Ir2ZrSi (P63/mmc), element: Zr by r2SCAN, with a core hole => mean Zr 3d5/2 binding energy with a core hole 178.94 eV, range of the Zr 3d5/2 binding energies over the sites 0.00 eV